Relaxed structures from a DFT study of Mn on In's site at the P core of the Lomer edge dislocation in InP (F-43m)

They can include metastable forms and reference structures, such as a clean host or a free molecule. Learned potentials proposed many of the starting structures, and made any amorphous part.

The defect in the dipole's cell (In279MnP280, charge +2, net moment 2 μB), relaxed in r2SCAN:
560
Lattice="20.6708 -20.9767 -2.0937 20.6722 20.9767 2.0832 0 0 16.707" pbc="T T T"
In 20.7 -18.758 -0.005
P 22.858 -17.252 -0.007
P 18.723 -17.21 -0.006
In 21.255 -12.773 -0.008
In 25.395 -12.799 -0.008
In 17.203 -12.663 -0.008
In 13.105 -12.488 -0.023
P 23.341 -11.263 -0.008
P 27.55 -11.341 -0.009
P 19.27 -11.204 -0.008
P 11.022 -11.096 -0.003
P 15.211 -11.134 -0.016
In 8.941 -6.938 -0.002
In 13.103 -6.939 -0.004
In 17.193 -6.838 -0.006
In 21.205 -6.741 -0.008
In 25.361 -6.73 -0.009
In 29.585 -6.645 -0.009
In 33.805 -6.646 -0.01
P 11.023 -5.563 -0.004
P 6.941 -5.43 -0.003
P 15.106 -5.433 -0.005
P 19.122 -5.228 -0.007
P 23.236 -5.221 -0.008
P 27.417 -5.169 -0.011
P 35.975 -5.174 -0.01
P 31.696 -5.058 -0.01
In 9.54 -1.355 -0.003
In 12.512 -1.357 -0.005
In 1.567 -0.757 -0.003
In 5.724 -0.826 -0.003
In 16.327 -0.827 -0.006
In 20.485 -0.758 -0.009
In 24.705 -0.722 -0.014
In 34.416 -0.654 -0.007
In 38.696 -0.729 -0.014
In 29.01 -0.62 -0.002
P 20.228 -20.203 2.082
In 23.122 -15.776 2.081
In 19.002 -15.746 2.082
P 25.283 -14.311 2.08
P 21.107 -14.247 2.082
P 17.114 -14.088 2.084
In 19.293 -9.757 2.081
In 23.363 -9.758 2.08
In 27.547 -9.789 2.079
In 11.024 -9.703 2.087
In 15.217 -9.728 2.072
P 8.917 -8.341 2.082
P 13.13 -8.341 2.08
P 17.256 -8.263 2.079
P 25.448 -8.251 2.079
P 21.308 -8.219 2.081
P 29.62 -8.201 2.079
In 11.024 -4.2 2.102
In 7.04 -4.014 2.08
In 15.009 -4.017 2.077
In 18.905 -3.765 2.081
In 23.024 -3.732 2.078
In 27.269 -3.655 2.075
In 36.127 -3.663 2.079
In 31.695 -3.511 2.08
P 9.104 -2.611 2.133
P 12.945 -2.612 2.132
P 5.26 -2.262 2.083
P 16.789 -2.264 2.08
P 20.88 -2.215 2.08
P 25.052 -2.198 2.075
P 38.342 -2.202 2.075
P 29.374 -2.112 2.078
P 34.025 -2.121 2.082
In 8.527 2.036 2.092
In 13.521 2.035 2.091
In 4.214 2.199 2.089
In 17.834 2.197 2.087
In 22.018 2.218 2.085
In 37.278 2.247 2.079
In 26.113 2.254 2.083
In 29.914 2.733 2.057
In 33.462 2.754 2.077
P 11.024 3.235 2.088
P 6.471 3.616 2.081
P 15.577 3.615 2.079
P 19.859 3.723 2.082
P 23.992 3.767 2.082
P 27.819 4.073 2.074
P 35.57 4.066 2.08
P 31.681 4.463 2.078
In 8.944 8.028 2.084
In 13.104 8.028 2.083
In 17.324 8.176 2.082
In 21.463 8.203 2.08
In 25.508 8.321 2.082
In 29.582 8.535 2.093
P 11.024 9.617 2.084
P 15.169 9.634 2.082
P 19.376 9.713 2.082
P 23.441 9.779 2.08
P 27.477 9.876 2.084
In 25.521 14.149 2.082
In 17.361 14.244 2.083
In 21.513 14.238 2.082
P 19.482 15.757 2.082
P 23.592 15.757 2.081
In 20.703 -18.759 4.17
P 22.861 -17.252 4.17
P 18.727 -17.21 4.171
In 21.26 -12.771 4.17
In 25.397 -12.798 4.168
In 17.209 -12.656 4.171
In 13.127 -12.461 4.172
P 23.345 -11.26 4.169
P 27.551 -11.339 4.168
P 19.277 -11.201 4.171
P 11.02 -11.103 4.173
P 15.228 -11.111 4.172
In 8.93 -6.953 4.173
In 13.119 -6.955 4.172
In 17.185 -6.844 4.17
In 21.203 -6.741 4.169
In 25.358 -6.73 4.167
In 29.582 -6.646 4.168
In 33.807 -6.648 4.167
P 11.025 -5.604 4.172
P 6.945 -5.425 4.173
P 15.103 -5.428 4.171
P 19.115 -5.232 4.169
P 23.233 -5.22 4.167
P 27.415 -5.17 4.165
P 35.976 -5.175 4.167
P 31.695 -5.061 4.168
In 9.659 -1.17 4.173
In 12.39 -1.172 4.172
In 1.563 -0.757 4.175
In 5.714 -0.829 4.174
In 16.333 -0.832 4.171
In 20.483 -0.762 4.17
In 24.693 -0.733 4.168
In 28.975 -0.651 4.169
In 38.698 -0.733 4.166
In 34.415 -0.649 4.167
P 7.929 0.637 4.173
P 14.119 0.636 4.172
P 18.295 0.748 4.171
P 3.751 0.751 4.175
P 22.487 0.771 4.171
P 26.705 0.829 4.17
P 36.685 0.828 4.167
P 30.573 1.377 4.166
P 32.806 1.374 4.167
In 11.024 4.842 4.172
In 6.661 5.113 4.174
In 15.385 5.111 4.172
In 19.594 5.199 4.171
In 23.713 5.231 4.171
In 27.697 5.499 4.164
In 35.686 5.499 4.167
In 31.687 5.815 4.166
P 8.919 6.46 4.173
P 13.127 6.459 4.172
P 17.433 6.664 4.171
P 21.609 6.73 4.17
P 25.599 6.892 4.17
P 29.587 7.133 4.17
P 33.792 7.126 4.166
In 11.024 11.181 4.172
In 15.171 11.187 4.171
In 19.355 11.217 4.17
In 23.421 11.224 4.17
In 27.485 11.273 4.17
P 17.27 12.724 4.171
P 25.448 12.733 4.171
P 13.098 12.775 4.171
P 21.406 12.761 4.17
In 19.699 17.243 4.17
In 23.813 17.219 4.168
P 21.838 18.767 4.168
In 11.024 -4.2 6.243
P 9.105 -2.611 6.213
P 12.944 -2.613 6.213
P 20.235 -20.204 6.258
In 23.122 -15.776 6.258
In 19.001 -15.746 6.259
P 25.28 -14.307 6.257
P 21.106 -14.246 6.258
P 17.113 -14.087 6.259
In 19.294 -9.756 6.26
In 23.363 -9.758 6.258
In 27.546 -9.788 6.257
In 11.024 -9.702 6.258
In 15.217 -9.728 6.272
P 8.917 -8.341 6.265
P 13.13 -8.341 6.265
P 17.256 -8.262 6.263
P 21.309 -8.218 6.259
P 25.447 -8.25 6.258
P 29.62 -8.201 6.257
In 7.04 -4.015 6.266
In 15.008 -4.018 6.265
In 18.902 -3.768 6.258
In 23.018 -3.737 6.258
In 27.263 -3.662 6.257
In 36.126 -3.661 6.255
In 31.694 -3.511 6.256
P 5.26 -2.262 6.264
P 16.787 -2.266 6.262
P 20.876 -2.218 6.258
P 25.045 -2.204 6.258
P 38.343 -2.204 6.254
P 29.365 -2.119 6.256
P 34.024 -2.117 6.255
In 8.527 2.036 6.255
In 13.519 2.035 6.253
In 4.216 2.199 6.26
In 17.83 2.197 6.256
In 22.013 2.216 6.258
In 26.106 2.249 6.258
In 37.282 2.249 6.254
In 29.913 2.753 6.256
In 33.466 2.753 6.256
P 11.023 3.236 6.257
P 6.472 3.616 6.266
P 15.574 3.615 6.264
P 19.855 3.723 6.259
P 23.987 3.766 6.259
P 27.809 4.072 6.257
P 35.573 4.067 6.255
P 31.689 4.467 6.256
In 8.944 8.029 6.262
In 13.102 8.028 6.261
In 17.32 8.178 6.259
In 21.456 8.206 6.259
In 25.505 8.323 6.257
In 29.581 8.521 6.257
P 11.023 9.618 6.261
P 15.166 9.636 6.26
P 19.372 9.716 6.259
P 23.438 9.779 6.258
P 27.481 9.874 6.257
In 17.362 14.243 6.26
In 21.514 14.238 6.258
In 25.524 14.153 6.257
P 19.484 15.757 6.258
P 23.593 15.759 6.257
In 20.7 -18.757 8.347
P 22.859 -17.252 8.346
P 18.723 -17.21 8.346
In 21.255 -12.772 8.348
In 25.394 -12.799 8.348
P 23.341 -11.262 8.347
P 27.549 -11.341 8.346
P 19.27 -11.203 8.349
P 11.021 -11.096 8.348
In 8.941 -6.938 8.348
In 13.103 -6.939 8.349
In 17.192 -6.837 8.349
In 21.205 -6.74 8.348
In 25.359 -6.73 8.347
In 29.583 -6.646 8.345
In 33.806 -6.648 8.344
P 11.023 -5.563 8.349
P 15.105 -5.433 8.35
P 19.121 -5.227 8.349
P 23.235 -5.219 8.349
P 27.415 -5.17 8.348
P 35.976 -5.174 8.343
P 31.695 -5.061 8.344
In 9.539 -1.356 8.35
In 12.51 -1.358 8.349
In 16.321 -0.83 8.348
In 20.475 -0.764 8.347
In 24.69 -0.733 8.347
In 28.974 -0.651 8.344
In 38.702 -0.734 8.343
In 34.416 -0.649 8.344
P 14.052 0.618 8.349
P 18.282 0.751 8.347
P 22.48 0.77 8.346
P 26.702 0.829 8.346
P 36.687 0.827 8.341
P 30.573 1.376 8.346
P 32.806 1.374 8.345
In 11.023 4.836 8.35
In 15.388 5.12 8.349
In 19.595 5.2 8.348
In 23.714 5.231 8.346
In 27.696 5.499 8.349
In 35.686 5.499 8.343
In 31.687 5.815 8.347
P 13.126 6.459 8.349
P 17.437 6.668 8.348
P 21.609 6.731 8.347
P 25.599 6.892 8.345
P 29.587 7.133 8.343
P 33.791 7.126 8.346
In 15.171 11.186 8.35
In 19.355 11.216 8.349
In 23.421 11.224 8.346
In 27.485 11.273 8.344
P 17.271 12.723 8.349
P 25.447 12.733 8.344
P 13.098 12.774 8.35
P 21.405 12.761 8.347
In 19.701 17.241 8.348
In 23.814 17.218 8.347
P 21.839 18.766 8.347
In 17.203 -12.662 8.35
In 13.104 -12.488 8.368
P 15.21 -11.134 8.36
P 6.94 -5.429 8.35
In 1.571 -0.759 8.352
In 5.726 -0.827 8.351
P 7.996 0.619 8.35
P 3.765 0.754 8.351
In 6.659 5.121 8.351
P 8.921 6.459 8.35
In 11.023 11.181 8.35
P 20.223 -20.202 10.434
In 23.113 -15.778 10.436
In 18.986 -15.749 10.438
P 21.094 -14.25 10.436
P 25.277 -14.314 10.435
P 17.095 -14.092 10.44
In 19.293 -9.756 10.437
In 23.362 -9.758 10.435
In 27.547 -9.789 10.434
In 11.02 -9.699 10.437
In 15.22 -9.718 10.435
P 8.914 -8.337 10.434
P 13.127 -8.339 10.434
P 17.259 -8.257 10.438
P 25.447 -8.251 10.435
P 21.308 -8.219 10.436
P 29.62 -8.201 10.434
In 7.04 -4.014 10.434
In 15.008 -4.016 10.433
In 18.906 -3.762 10.437
In 23.024 -3.731 10.437
In 27.269 -3.655 10.438
In 36.127 -3.662 10.431
In 31.695 -3.511 10.432
P 5.26 -2.262 10.438
P 16.788 -2.264 10.436
P 20.88 -2.213 10.438
P 25.052 -2.198 10.44
P 38.342 -2.201 10.433
P 29.374 -2.113 10.435
P 34.025 -2.121 10.429
In 8.527 2.036 10.446
In 13.521 2.035 10.444
In 4.214 2.199 10.443
In 17.834 2.197 10.438
In 22.018 2.218 10.432
In 37.278 2.247 10.429
In 26.113 2.254 10.433
In 33.461 2.753 10.435
P 11.024 3.235 10.442
P 6.471 3.616 10.435
P 15.577 3.615 10.433
P 19.859 3.723 10.435
P 23.992 3.767 10.434
P 27.819 4.073 10.439
P 35.569 4.066 10.431
P 31.68 4.463 10.434
In 8.944 8.029 10.439
In 13.104 8.027 10.439
In 17.324 8.176 10.439
In 21.462 8.203 10.438
In 25.508 8.321 10.433
In 29.582 8.535 10.42
P 11.024 9.617 10.439
P 15.169 9.634 10.438
P 19.376 9.713 10.438
P 23.441 9.779 10.436
P 27.477 9.876 10.43
In 25.521 14.149 10.434
In 17.361 14.244 10.437
In 21.513 14.239 10.435
P 19.483 15.758 10.437
P 23.592 15.758 10.435
In 11.023 -4.199 10.455
P 9.104 -2.61 10.486
P 12.944 -2.612 10.486
In 29.914 2.732 10.456
In 20.665 -18.754 12.523
P 22.836 -17.255 12.524
P 18.674 -17.212 12.524
In 21.254 -12.774 12.523
In 25.394 -12.799 12.521
In 17.202 -12.659 12.525
In 13.116 -12.463 12.526
P 23.34 -11.263 12.522
P 27.549 -11.341 12.522
P 19.27 -11.204 12.524
P 11.018 -11.093 12.526
P 15.219 -11.117 12.525
In 8.928 -6.952 12.527
In 13.116 -6.953 12.526
In 17.188 -6.834 12.525
In 21.204 -6.74 12.524
In 25.36 -6.729 12.523
In 29.584 -6.645 12.521
In 33.806 -6.646 12.521
P 11.022 -5.602 12.527
P 6.944 -5.424 12.527
P 15.101 -5.427 12.526
P 19.12 -5.226 12.525
P 23.235 -5.22 12.524
P 27.417 -5.169 12.524
P 35.976 -5.173 12.52
P 31.696 -5.058 12.522
In 9.659 -1.169 12.527
In 12.391 -1.171 12.527
In 1.559 -0.755 12.53
In 5.712 -0.828 12.528
In 16.338 -0.829 12.526
In 20.492 -0.755 12.527
In 24.708 -0.721 12.53
In 34.415 -0.654 12.517
In 38.692 -0.729 12.522
In 29.012 -0.621 12.515
P 7.928 0.637 12.527
P 14.122 0.636 12.525
P 18.303 0.749 12.523
P 3.748 0.751 12.528
P 22.502 0.773 12.519
P 26.727 0.831 12.516
P 36.675 0.828 12.516
P 32.793 1.355 12.507
In 11.025 4.841 12.528
In 6.658 5.112 12.528
In 15.393 5.11 12.527
In 19.608 5.195 12.528
In 23.734 5.226 12.527
In 27.705 5.503 12.531
In 35.67 5.491 12.522
In 31.631 5.78 12.542
P 8.918 6.458 12.527
P 13.132 6.457 12.527
P 17.444 6.66 12.527
P 21.624 6.724 12.527
P 25.608 6.895 12.525
P 33.748 7.089 12.545
P 29.576 7.16 12.513
In 11.024 11.181 12.527
In 15.171 11.187 12.526
In 19.355 11.218 12.525
In 23.421 11.226 12.523
In 27.485 11.273 12.518
P 17.271 12.724 12.525
P 25.448 12.733 12.523
P 13.098 12.775 12.527
P 21.406 12.762 12.524
In 19.699 17.244 12.525
In 23.813 17.219 12.523
P 21.838 18.767 12.524
P 30.572 1.428 12.581
P 20.229 -20.203 14.614
In 23.113 -15.778 14.61
In 18.986 -15.749 14.61
P 21.094 -14.25 14.611
P 25.274 -14.31 14.61
P 17.095 -14.092 14.61
In 19.293 -9.756 14.612
In 23.363 -9.759 14.611
In 27.548 -9.789 14.61
In 11.02 -9.699 14.616
In 15.22 -9.718 14.616
P 8.914 -8.337 14.62
P 13.127 -8.34 14.618
P 17.259 -8.257 14.612
P 25.448 -8.252 14.61
P 21.309 -8.219 14.611
P 29.621 -8.2 14.61
In 11.024 -4.199 14.598
In 7.04 -4.014 14.621
In 15.009 -4.016 14.619
In 18.906 -3.763 14.613
In 23.025 -3.733 14.612
In 36.124 -3.661 14.609
In 27.278 -3.649 14.61
In 31.688 -3.504 14.61
P 9.105 -2.61 14.567
P 12.945 -2.613 14.566
P 5.26 -2.262 14.618
P 16.789 -2.265 14.615
P 20.882 -2.215 14.613
P 25.054 -2.202 14.611
P 38.341 -2.203 14.608
P 29.374 -2.102 14.61
P 34.023 -2.118 14.609
In 8.524 2.037 14.608
In 13.535 2.036 14.607
In 4.2 2.2 14.614
In 17.87 2.2 14.61
In 22.102 2.222 14.612
In 26.286 2.284 14.611
In 37.205 2.264 14.608
Mn 29.9 2.639 14.611
In 33.349 2.722 14.609
P 11.028 3.234 14.611
P 6.463 3.615 14.62
P 15.599 3.612 14.618
P 19.913 3.717 14.613
P 24.109 3.767 14.612
P 28.076 4.099 14.61
P 35.458 4.067 14.609
P 31.433 4.359 14.61
In 8.944 8.028 14.615
In 13.104 8.027 14.614
In 17.324 8.176 14.612
In 21.462 8.204 14.612
In 25.507 8.328 14.611
In 29.579 8.534 14.61
P 11.024 9.617 14.615
P 15.169 9.634 14.614
P 19.376 9.713 14.613
P 23.439 9.781 14.611
P 27.478 9.882 14.611
In 17.361 14.244 14.614
In 21.514 14.239 14.612
In 25.525 14.152 14.611
P 19.483 15.758 14.613
P 23.594 15.758 14.612
P 30.573 1.428 16.639
P 7.995 0.619 16.704
P 14.056 0.618 16.703
P 3.762 0.754 16.705
P 18.29 0.752 16.703
P 22.495 0.772 16.705
P 26.724 0.831 16.706
P 36.678 0.827 16.699
P 32.794 1.355 16.713
In 11.025 4.835 16.702
In 6.655 5.12 16.703
In 15.396 5.118 16.7
In 19.609 5.195 16.697
In 23.735 5.227 16.697
In 27.706 5.504 16.689
In 35.67 5.491 16.695
In 31.633 5.781 16.677
P 8.92 6.458 16.703
P 13.13 6.456 16.702
P 17.447 6.664 16.7
P 21.625 6.725 16.698
P 25.609 6.895 16.696
P 33.749 7.089 16.673
P 29.577 7.16 16.707
In 11.024 11.181 16.703
In 15.171 11.187 16.702
In 19.355 11.217 16.701
In 23.421 11.226 16.7
In 27.485 11.272 16.704
P 17.271 12.724 16.701
P 25.448 12.733 16.699
P 13.098 12.775 16.702
P 21.405 12.761 16.7
In 19.699 17.243 16.701
In 23.813 17.219 16.701
P 21.838 18.766 16.7
